DFT results

DFT (r2SCAN) run on ZrTiI5Br (Cm) (remark: doubtful: it includes the strain energy of another functional's geometry) finished: E_f = -1.31 eV per atom
DFT (r2SCAN) run on AuAg5Zn6 (C2/m) finished: E_f = -0.07 eV per atom
DFT (LDA) run on PdSnSe4 (C2/m) (remark: doubtful: it includes the strain energy of another functional's geometry) finished: E_f = -0.33 eV per atom
GAM run on Pb3Sn2S3Se2 (I4mm) (remark: doubtful: it includes the strain energy of another functional's geometry) finished: E_f = -0.35 eV per atom
DFT (LDA) run on ZrNi2Te3 (P21/m) (remark: doubtful: it includes the strain energy of another functional's geometry) finished: E_f = -0.46 eV per atom
DFT (LDA) run on Pt5Al (Cmmm) (remark: doubtful: it includes the strain energy of another functional's geometry) finished: E_f = -0.47 eV per atom
DFT (LDA) run on Pb5CdS6 (C2/m) finished: E_f = -0.69 eV per atom
hybrid DFT (HSE06) run on ordered In0.8Ga0.2As (I-4) (remark: doubtful: it includes the strain energy of another functional's geometry) finished: E_f = -0.38 eV per atom
AM05 run on Cs2WOCl5 (I4mm) (remark: doubtful: it includes the strain energy of another functional's geometry) finished: E_f = -1.83 eV per atom
optB88-vdW run on Sc10Ga3As3 (P-62m) (remark: doubtful: it includes the strain energy of another functional's geometry) finished: E_f = -0.87 eV per atom
hybrid DFT (HSE06) run on PdTl2 (I4/mcm) (remark: doubtful: it includes the strain energy of another functional's geometry) finished: E_f = -0.26 eV per atom
DFT (r2SCAN) run on cubic NaO3Cl finished: E_f = -0.74 eV per atom [expt.: formation enthalpy = -365.8 kJ/mol (298 K)]
DFT (LDA) run on SrPb2F6 (Immm) (remark: doubtful: it includes the strain energy of another functional's geometry) finished: E_f = -3.12 eV per atom
DFT (LDA) run on TiGaAl (I41/amd) finished: E_f = -0.49 eV per atom
r2SCAN+rVV10 run on YNiSn (P-62m) (remark: doubtful: it includes the strain energy of another functional's geometry) finished: E_f = -0.72 eV per atom
r2SCAN+rVV10 run on TiNbNi2Zn2 (P-3m1) finished: E_f = -0.29 eV per atom